r2SCAN predicts that wurtzite gallium(III) nitride (remark: signs depend on the cell's orientation) has a r33^ion of 1.03 pm/V, a r13^ion of -0.63 pm/V and a r51^ion of -0.35 pm/V. r2SCAN gives Cd3BeS4 (space group #121) (remark: signs depend on the cell's orientation) a r41^ion of 0.87 pm/V and a r63^ion of 0.86 pm/V. r2SCAN predicts that Pr3WO6(BO3) (space group P63) (remark: signs depend on the cell's orientation) has a r33^ion of 2.03 pm/V, a r13^ion of -0.09 pm/V, a r41^ion of -0.13 pm/V and a r51^ion of 0.06 pm/V. r2SCAN gives Ca3In2O6 (space group #26) (remark: signs depend on the cell's orientation) a r33^ion of -2.34 pm/V, a r13^ion of -0.93 pm/V, a r23^ion of -0.93 pm/V, a r42^ion of -0.16 pm/V and a r51^ion of -0.07 pm/V. r2SCAN gives GaHfSbO6 (space group P42nm) (remark: signs depend on the cell's orientation) a r33^ion of -0.57 pm/V, a r51^ion of -0.05 pm/V and a r13^ion of -0.04 pm/V. r2SCAN gives CaLaMgNbO6 (space group #8) (remark: signs depend on the cell's orientation) a r62^ion of -8.51 pm/V, a r42^ion of -3.57 pm/V, a r21^ion of -2.55 pm/V, a r33^ion of 2.64 pm/V, a r23^ion of -2.57 pm/V and a r51^ion of -2.40 pm/V. r2SCAN predicts that Tl3Ga9O2S13 (space group #174) (remark: signs depend on the cell's orientation) has a r11^ion of -2.28 pm/V and a r22^ion of 1.11 pm/V. r2SCAN gives silver metaborate (space group #9) (remark: signs depend on the cell's orientation) a r13^ion of 3.80 pm/V, a r33^ion of 2.24 pm/V, a r23^ion of -1.17 pm/V, a r42^ion of -0.63 pm/V, a r11^ion of 0.46 pm/V and a r53^ion of 0.67 pm/V. r2SCAN and r2SCAN+rVV10 gives BiAsN (space group #8) (remark: signs depend on the cell's orientation) a r21^ion of -0.04 pm/V, a r62^ion of -0.10 pm/V, a r11^ion of 0.18 pm/V, a r31^ion of 0.75 pm/V, a r53^ion of 0.25 pm/V and a r33^ion of -1.32 pm/V. r2SCAN predicts that Ba2NdAlO5 (space group #4) (remark: signs depend on the cell's orientation) has a r22^ion of 5.03 pm/V, a r61^ion of -1.37 pm/V, a r12^ion of -1.30 pm/V, a r43^ion of -1.03 pm/V, a r32^ion of -0.88 pm/V and a r52^ion of -0.86 pm/V. r2SCAN gives Ag2SiS3 (space group #36) (remark: signs depend on the cell's orientation) a r51^ion of 2.38 pm/V, a r13^ion of 1.17 pm/V, a r42^ion of 0.80 pm/V, a r23^ion of 0.59 pm/V and a r33^ion of -1.35 pm/V. r2SCAN predicts that SrNbAsO6 (space group #149) (remark: signs depend on the cell's orientation) has a r22^ion of -4.14 pm/V and a r41^ion of -0.48 pm/V. r2SCAN gives ZnAlPS (space group #160) (remark: signs depend on the cell's orientation) a r33^ion of 0.28 pm/V, a r22^ion of 0.02 pm/V, a r51^ion of 0.10 pm/V and a r13^ion of 0.02 pm/V. r2SCAN and r2SCAN+rVV10 predicts that Ga2AlSb3 (space group #119) (remark: signs depend on the cell's orientation) has a r13^ion of 0.87 pm/V and a r51^ion of 0.89 pm/V. r2SCAN gives ZnMo2O7 (space group #4) (remark: signs depend on the cell's orientation) a r22^ion of -3.44 pm/V, a r43^ion of -2.17 pm/V, a r41^ion of -1.01 pm/V, a r12^ion of -0.38 pm/V, a r61^ion of -0.27 pm/V and a r52^ion of -0.36 pm/V. r2SCAN predicts that CuZn2AlSe4 (space group #121) (remark: signs depend on the cell's orientation) has a r41^ion of 0.56 pm/V and a r63^ion of 0.29 pm/V. r2SCAN predicts that BaSbAsO6 (space group #149) (remark: signs depend on the cell's orientation) has a r22^ion of -0.16 pm/V and a r41^ion of 0.01 pm/V. r2SCAN predicts that Zn3TeS2 (space group #9) (remark: signs depend on the cell's orientation) has a r33^ion of 0.48 pm/V, a r11^ion of -0.32 pm/V, a r62^ion of 0.23 pm/V, a r21^ion of 0.21 pm/V, a r42^ion of -0.23 pm/V and a r51^ion of -0.20 pm/V. r2SCAN predicts that bismuth scandate (space group #160) (remark: signs depend on the cell's orientation) has a r33^ion of 5.93 pm/V, a r51^ion of 3.49 pm/V, a r13^ion of 2.84 pm/V and a r22^ion of 1.23 pm/V. r2SCAN predicts that zinc blende beryllium sulphide (space group #216) (remark: signs depend on the cell's orientation) has a r41^ion of 0.70 pm/V. r2SCAN predicts that PbB5O7F3 (space group #36) (remark: signs depend on the cell's orientation) has a r51^ion of 1.32 pm/V, a r13^ion of 1.25 pm/V, a r33^ion of -0.72 pm/V, a r42^ion of -0.21 pm/V and a r23^ion of 0.69 pm/V. r2SCAN gives MgZnGeO4 (space group P4122) (remark: signs depend on the cell's orientation) a r41^ion of 0.00 pm/V. r2SCAN predicts that MgCdGe2P4 (space group I-4) (remark: signs depend on the cell's orientation) has a r63^ion of 0.41 pm/V, a r41^ion of 0.31 pm/V, a r13^ion of 0.01 pm/V and a r51^ion of 0.01 pm/V. r2SCAN gives lanthanum dititanate (space group #36) (remark: signs depend on the cell's orientation) a r33^ion of -15.3 pm/V, a r51^ion of -15.1 pm/V, a r13^ion of -11.0 pm/V, a r23^ion of -3.84 pm/V and a r42^ion of 2.22 pm/V. r2SCAN gives AlGeP (space group P3m1) (remark: signs depend on the cell's orientation) a r33^ion of -1.08 pm/V, a r13^ion of 0.01 pm/V, a r51^ion of 0.13 pm/V and a r22^ion of 0.26 pm/V. r2SCAN predicts that Bi2ScInO6 (space group #146) (remark: signs depend on the cell's orientation) has a r33^ion of 10.1 pm/V, a r13^ion of 9.08 pm/V, a r51^ion of 8.97 pm/V, a r22^ion of 4.26 pm/V, a r11^ion of -0.84 pm/V and a r41^ion of -0.63 pm/V. r2SCAN gives In4Sn3O12 (space group #1) (remark: signs depend on the cell's orientation) a r33^ion of -1.29 pm/V, a r22^ion of -0.49 pm/V, a r32^ion of 0.61 pm/V, a r43^ion of 0.56 pm/V, a r23^ion of -0.60 pm/V and a r13^ion of -0.53 pm/V. r2SCAN predicts that LiGe2N3 (space group #36) (remark: signs depend on the cell's orientation) has a r13^ion of 0.04 pm/V, a r23^ion of -0.21 pm/V, a r51^ion of 0.27 pm/V, a r33^ion of -0.98 pm/V and a r42^ion of 0.20 pm/V. r2SCAN and r2SCAN+rVV10 predicts that Ga3AsTe2Se (space group #8) (remark: signs depend on the cell's orientation) has a r42^ion of 0.03 pm/V, a r23^ion of -0.03 pm/V, a r31^ion of 0.05 pm/V, a r53^ion of -0.28 pm/V, a r21^ion of 0.51 pm/V and a r62^ion of 0.06 pm/V. r2SCAN gives brownmillerite dicalcium aluminate (remark: signs depend on the cell's orientation) a r33^ion of -0.95 pm/V, a r13^ion of 0.36 pm/V, a r51^ion of 0.04 pm/V, a r23^ion of 0.01 pm/V and a r42^ion of -0.04 pm/V. r2SCAN gives half-Heusler TaFeSb (space group #216) (remark: signs depend on the cell's orientation) a r41^ion of -0.93 pm/V. r2SCAN predicts that Zr3O3N2 (space group #36) (remark: signs depend on the cell's orientation) has a r13^ion of 3.52 pm/V, a r51^ion of 1.76 pm/V, a r33^ion of 0.04 pm/V, a r42^ion of 0.82 pm/V and a r23^ion of -0.15 pm/V.